Simulation summary

FrK2Au3Bi2 (R-3m, No. 166)
functional: DFT-r2SCAN
bulk modulus B0: 19 GPa